Calculated properties

[PBEsol on HSE06 geometries] monoclinic gallia, Re replacing Ga, charge +2, spin 1, on the Ga site with 6 O at a mean 2.00 Å, about C1 symmetry, nucleus: Ga with 4 O at 1.81 to 1.92 Å, 3.41 Å from the atom with the most spin (remark: the isotropic part lacks core polarization): isotropic ⁶⁹Ga hyperfine coupling a = 43.2 MHz, axial ⁶⁹Ga hyperfine coupling b (A∥ = a + 2b) = 2.48 MHz
[DD-PBE0 on HSE06 geometries] gallium(III) nitride (GaN), As replacing N complexed with P replacing N, charge +1, spin 1/2, about C1 symmetry, nucleus: Ga with 3 N at 1.92 to 1.93 Å and 1 As at 2.29 Å, 2.29 Å from the atom with the most spin, the higher in isotropic coupling's size of 2 such (remark: the isotropic part lacks core polarization): isotropic ⁶⁹Ga hyperfine coupling a = -30.5 MHz, axial ⁶⁹Ga hyperfine coupling b (A∥ = a + 2b) = -1.24 MHz